Computed values

Germanium incorporated on the tin sublattice (Ge_{Sn}) in cubic S2 Sn1 in #227 (1 out of 16) was studied in DFT (PBEsol), where its theoretical largest gap near EF equals 0.942 eV and its theoretical E_gap (HOMO-LUMO) equals 0.942 eV. As measured, S2 Sn1 (P-3m1) has a band gap of 2.2 eV (n-type).
Lead incorporated on the lithium sublattice (Pb_{Li}) (site 2 of 3) in monoclinic Li3 Nb1 O4 in #13 (1 out of 12) was studied in DFT (r2SCAN), where its total spin magnetic moment of the cell equals 1 Bohr magnetons and its highest spin moment of any atom equals 0.491 Bohr magnetons.
the tetragonal As1 La1 Pt1 (110) surface in #109 (8.9 Å thick film) was studied in WC (remark: doubtful: it includes the strain energy of another functional's geometry), where its surface energy σ equals 1.15 J/m2.
Within HSEsol, the orthorhombic Ni1 Rh3 (110) surface in #47 (8.6 Å thick film) (remark: doubtful: it includes the strain energy of another functional's geometry) is found to have a surface energy σ of 2.42 J/m2.
the L21 TiCo2Al (110) surface (6.1 Å thick film) was studied in PBEsol+DMFT, where its max. long-lived d moment (PM state) equals 0.223 Bohr magnetons, its highest instantaneous on-site magnetic moment of the d electrons equals 1.611 Bohr magnetons and its mass enhancement m*/m equals 1.379.
Within MACE-MPA-0 (machine-learned potential), Ag substituting for Ni (12-fold site) in Ca3Ni7B2 in C2/m (1 in 21) is found to have a substitution energy of 1.06 eV.
Within MGGAC, a neutral Zr vacancy (next to 5 N and 1 O) in Zr5N5O2 in C2/m (36-atom cell) (remark: doubtful: the average over energy may be far from the value at the Fermi level itself, and can even change the other way) is found to have a density of states N(E) averaged over approximately EF ± 0.4 eV of 0.083 states/eV per atom.
Within hybrid DFT (HSE06), rhombohedral K1 Rh1 Te2 in #160 is found to have a theoretical largest gap near EF of 0.985 eV and a theoretical E_gap (HOMO-LUMO) of 0.985 eV.
Within hybrid DFT (HSE06), a neutral Tl vacancy in Rb2KTlI4 in P2/m (32-atom cell) is found to have a total spin magnetic moment of the cell of 1 Bohr magnetons and a highest spin moment of any atom of 0.103 Bohr magnetons.
Within DFT (PBEsol), the rhombohedral C2 Nb2 Ta1 (11-20) surface in #166 (4.7 Å thick film) is found to have a surface energy σ of 3.44 J/m2.
Within TASK, the (010) surface of BeCuGaSe3 in Cm (3.8 Å film) is found to have an ionization energy of 5.20 eV.
Iron incorporated on the niobium sublattice (Fe_{Nb}) in tetragonal La2 Nb1 O5 in #87 (1 out of 4) was studied in DFT (PBEsol), where its total spin magnetic moment of the cell equals 3 Bohr magnetons and its highest spin moment of any atom equals 2.245 Bohr magnetons.
Within DFT-LDA, Ga substituting for Si (site 6 of 9) in Ge5Si9C2 in Cm (1 in 27) (remark: doubtful: it includes the strain energy of another functional's geometry) is found to have a substitution energy of 0.55 eV.
A neutral Au vacancy (site 2 of 2) in PdAu6Sn in P-6m2 (24-atom cell, from the pure elements) was studied in DFT (r2SCAN), where its ΔEf equals 0.36 eV.
Within TM, a neutral scandium self-interstitial (Sc_{i}) in tetragonal Al1 Ge1 Sc1 in #129 (24-atom host supercell, chemical potentials taken from the elemental phases) (remark: doubtful: it includes the strain energy of another functional's geometry) is found to have a ΔEf of 4.48 eV.
the hexagonal Hf1 Zr2 (10-10) surface in #191 (12.9 Å thick film) was studied in DFT (PBEsol), where its density of states N(E) averaged over approximately EF ± 0.2 eV equals 1.097 states/eV per atom.
The (101) surface of Al8Si in I4/mmm (14.4 Å film) was studied in r²SCAN+rVV10 (remark: doubtful), where its density of states N(E) averaged over approximately EF ± 0.2 eV equals 0.427 states/eV per atom.
Neutral antisite nickel on the chromium sublattice (Ni_{Cr}) in orthorhombic Cr1 F7 Na2 Ni1 in #74 (44-atom simulation cell) was studied in DFT (PBEsol) (remark: not the ground state; doubtful: the moment doesn't fit the electron count, so bands are partly filled on this k-mesh), where its theoretical largest gap near EF equals 1.058 eV and its theoretical E_gap (HOMO-LUMO) equals 0.000 eV.
Within DFT (PBEsol), the orthorhombic Gd1 Pd2 Si1 (100) surface in #62 (3.7 Å thick film) is found to have a density of states N(E) averaged over approximately EF ± 0.2 eV of 1.391 states/eV per atom, a degree of spin polarisation around EF of -51.19 % and a highest spin moment of any atom of 6.909 Bohr magnetons.
the orthorhombic As2 Cr1 (010) surface in #36 (5.7 Å thick film) was studied in DFT (r2SCAN) (remark: doubtful: the cells may be in different spin or electronic states, so their differences needn't come from the stated change), where its surface energy σ equals 0.20 J/m2.
Lead incorporated on the indium sublattice (Pb_{In}) (site 2 of 3) in hexagonal In2 Pt3 in #194 (1 out of 16) was studied in r²SCAN+SOC (remark: doubtful: it includes the strain energy of another functional's geometry), where its substitution energy equals 1.21 eV.
Within DFT (PBEsol), rhombohedral Ag2 Co3 Pd1 Sb6 in #148 is found to have a density of states N(E) averaged over approximately EF ± 0.4 eV of 0.636 states/eV per atom, a highest Γ-point phonon frequency of the simulation cell of 223.4 1/cm and an enthalpy of mixing ΔH_mix from the P-3m1 end members CoPdSb2 and CoAgSb2 of 6.886 meV atom⁻¹.
A neutral Ta vacancy in ZrTa2 in Fd-3m (24-atom cell, Ta-rich) was studied in r²SCAN+SOC (remark: doubtful: it includes the strain energy of another functional's geometry), where its ΔEf equals 1.71 eV.
Within TM, the rhombohedral In3 Te1 (11-20) surface in #166 (4.1 Å thick film) (remark: doubtful) is found to have a density of states N(E) averaged over approximately EF ± 0.2 eV of 0.325 states/eV per atom.